Computed values

With HSE06, we obtain for Sc_Si in 4H-carborundum (on the quasi-cubic site of Si, net spin 1 μB at charge 0 and 0 μB at charge -1) (remark: such energies were too low in their lab check) an E_em for electron capture at q = 0 (vertical, if radiative) of 2.23 eV, a vertical photoionization energy for electron emission from charge state -1 of 3.01 eV, a photon energy of vertical emission on hole capture at charge -1, if radiative of 0.13 eV and an E_opt (vertical), hole photoionization to the valence band from charge 0 of 0.91 eV.
Calculations on Bi_Hf in baddeleyite-type hafnium dioxide (net spin 1 μB at charge 0 and 0 μB at charge -1) with DD-r2SCAN (remark: one charge is never the lowest (negative U); such values missed their lab check) yield an E_em for electron capture at q = 0 (vertical, if radiative) of 3.19 eV and a vertical photoionization energy for electron emission from charge state -1 of 5.12 eV.
With r²SCAN, we obtain for Si_i in β-trisilicon tetranitride (net spin 1 μB at charge +1 and 0 μB at charge 0) (remark: the spin is unsure; such energies were too low in their lab check) an E_em for electron capture at q = +1 (vertical, if radiative) of 1.23 eV, a vertical photoionization energy for electron emission from charge state 0 of 3.13 eV, a photon energy of vertical emission on hole capture at charge 0, if radiative of 1.85 eV and an E_opt (vertical), hole photoionization to the valence band from charge +1 of 3.76 eV.
With HSE06, we obtain for the (Cl_i + v_Si) complex in elemental silicon-I (net spin 0 μB at charge +1 and 1 μB at charge 0) (remark: may be a broken-symmetry spin state; such energies were too low in their lab check) an E_em for electron capture at q = +1 (vertical, if radiative) of 0.29 eV, a vertical photoionization energy for electron emission from charge state 0 of 0.55 eV, a photon energy of vertical emission on hole capture at charge 0, if radiative of 0.59 eV and an E_opt (vertical), hole photoionization to the valence band from charge +1 of 0.85 eV.
With HSE06, we obtain for the (v_Ga + F_N) complex in wurtzite gallium(III) nitride (P63mc) (net spin 1 μB at charge 0 and 0 μB at charge -1) (remark: such energies were too low in their lab check) an E_em for electron capture at q = 0 (vertical, if radiative) of 1.03 eV, a vertical photoionization energy for electron emission from charge state -1 of 2.23 eV, a photon energy of vertical emission on hole capture at charge -1, if radiative of 0.98 eV and an E_opt (vertical), hole photoionization to the valence band from charge 0 of 2.18 eV.
Calculations on F_i in InGaZnO4 (indium gallium zinc oxide) (P2/m) (with its cations ordered, net spin 3 μB at charge +2 and 2 μB at charge +1, in a metastable form at charge +1) with DD-r2SCAN (remark: the same atoms are lower as another defect; such values missed their lab check) yield an E_em for electron capture at q = +2 (vertical, if radiative) of 1.91 eV and an E_opt (vertical), hole photoionization to the valence band from charge +2 of 2.17 eV.
With HISS, we obtain for Rh_Al in sapphire (aluminium oxide) (net spin 0 μB at charge 0 and 1 μB at charge -1) (remark: such values missed their lab check) an E_em for electron capture at q = 0 (vertical, if radiative) of 1.92 eV, a vertical photoionization energy for electron emission from charge state -1 of 5.29 eV, a photon energy of vertical emission on hole capture at charge -1, if radiative of 4.16 eV and an E_opt (vertical), hole photoionization to the valence band from charge 0 of 7.53 eV.
With DD-r2SCAN, we obtain for v_Si in low quartz (silicon dioxide) (net spin 1 μB at charge -1 and 0 μB at charge -2, in a metastable form at charge -2) (remark: one charge is never the lowest (negative U); such values missed their lab check) an E_em for electron capture at q = -1 (vertical, if radiative) of 2.83 eV, a vertical photoionization energy for electron emission from charge state -2 of 5.78 eV, a photon energy of vertical emission on hole capture at charge -2, if radiative of 4.80 eV and an E_opt (vertical), hole photoionization to the valence band from charge -1 of 7.75 eV.
With DD-r2SCAN, we obtain for the (v_O + v_O) complex in monoclinic gallia (on the O site with 3 Ga neighbours at a mean 1.91 Å and the O site with 3 Ga neighbours at a mean 1.87 Å, net spin 1 μB at charge +3 and 0 μB at charge +2, in a metastable form at charge +3) (remark: one charge is never the lowest (negative U); the pair isn't bound at some charges; such values missed their lab check) an E_em for electron capture at q = +3 (vertical, if radiative) of 2.27 eV and a vertical photoionization energy for electron emission from charge state +2 of 5.33 eV.
With DD-r2SCAN, we obtain for Mn_i in diamond-cubic germanium (net spin 5 μB at charge +2 and 4 μB at charge +1) (remark: such values missed their lab check) an E_em for electron capture at q = +2 (vertical, if radiative) of 0.28 eV, a vertical photoionization energy for electron emission from charge state +1 of 0.42 eV, a photon energy of vertical emission on hole capture at charge +1, if radiative of 0.28 eV and an E_opt (vertical), hole photoionization to the valence band from charge +2 of 0.43 eV.